Computed values

| crystal | symmetry | system | theory | remark | result |
|---|---|---|---|---|---|
| Ag3TeS3 | P21/m | - | optB88-vdW | - | theoretical electronic band gap 0.0 eV |
| Bi2Sb2STe5 | Cm | sheet, 1 layer | r2SCAN+D3(BJ) | - | theoretical direct band gap 1.162 eV |
| Y5P4S | I4/m | (100) surface, 8.8 Å film | r2SCAN | - | surface energy γ 1.1 J m⁻² |
| MnAu3 | P63/mmc | (0001) surface, 11.7 Å film | rev-vdW-DF2 | not the ground state; doubtful | near-E_F spin polarization -39.89 % |
| rock-salt InSe | - | (001) slab, film thickness 8.7 Å | r2SCAN | - | surface energy γ 0.3 J m⁻² |
| mitrofanovite Pt3Te4 | R-3m | - | PBEsol | - | DOS within ~0.4 eV of E_F 0.335 states/eV per atom |
| Sr2ZnSb2 | Cmc21 | - | r2SCAN+D3(BJ)-ATM | - | formation energy -1.0 eV/atom |
| MgHfBi intermetallic | P4/nmm | (100) slab, film thickness 10.8 Å | r2SCAN | - | surface energy γ 1.1 J m⁻² |
| magnesium zinc oxide (MgZnO2) | P-4m2 | (100) slab, film thickness 14.6 Å | HSE06 | - | valence band maximum below the vacuum level 6.6 eV |
| Al3As2Sb | Pm | - | r2SCAN | - | unit cell dimension a 7.165 Å; b lattice parameter 4.133 Å; c 10.11 Å |
| lithium scandium manganese selenide (Li2ScMnSe4) | P2/m | substitutional As impurity at the Se site (next to 3 Li, 2 Mn and 1 Sc), 1 out of 16 | HSE06 | doubtful: it includes the strain energy of another functional's geometry | substitution energy 1.8 eV |
| Ti2Pd2Sn | R-3m | (0001) surface, 4.7 Å film | HSE06 | - | DOS within ~0.2 eV of E_F 0.414 states/eV per atom; near-E_F spin polarization 58.20 %; largest local magnetic moment (spin contribution) 0.723 μ_B |
| Ti2WNi | P4/mmm | (110) surface, 8.8 Å film | LDA | doubtful: it includes the strain energy of another functional's geometry | surface energy γ 2.7 J m⁻² |
| Y2I2Cl | C2/m | substitutional Hf impurity at the Y site (next to 1 Cl), 1 out of 12 | LDA | - | theoretical occupied-unoccupied gap 0.069 eV |
| cadmium tin telluride (Cd3SnTe4) | I-42m | neutral Sn monovacancy, 32-atom supercell | HSE06 | - | theoretical occupied-unoccupied gap 0.000 eV |
| niobium tungsten molybdenum silicide (NbWMo2Si8) | I4/mmm | neutral Si monovacancy (next to 4 Mo, 1 Nb and 5 Si), 24-atom cell, chemical potentials of the pure elements | r2SCAN | - | formation energy E_f 3.0 eV |
| BaAg3In4 intermetallic | P4/mmm | neutral Ag monovacancy (8-fold site), 32-atom supercell | r2SCAN | - | average outward displacement of the defect's nearest neighbors -0.160 Å; maximum change in position of a host atom 0.161 Å |
| Sn2Be2PAs3 | C2 | - | PBEsol | - | formation energy -0.2 eV/atom |
| Ga2In3AsSb4 | Cm | (010) slab, film thickness 8.9 Å | HISS | - | E_vac − E_CBM 3.8 eV |
| Ti2Ru3Ga intermetallic | P-3m1 | (10-10) slab, film thickness 7.4 Å | HSE06 | - | theoretical electronic band gap 0.0 eV |
| Ga6As5Sb | Pm | neutral Cu interstitial defect, 48-atom cell, chemical potentials of the pure elements | r2SCAN | doubtful | formation energy E_f 1.9 eV |
| Hg5S3Se2 | C2 | (100) slab, film thickness 9.5 Å | WC | doubtful: it includes the strain energy of another functional's geometry | surface energy γ 0.4 J m⁻² |
| Ru5Co intermetallic | R32 | (10-10) slab, film thickness 6.6 Å | r2SCAN | - | average nearest-neighbor distance 2.543 Å; slab thickness d between the centres of the outermost atoms 5.208 Å; min. internuclear distance 2.497 Å |
| RbGeVCl6 | P312 | (11-20) slab, film thickness 6.5 Å | r2SCAN | - | E_vac − E_CBM 4.6 eV |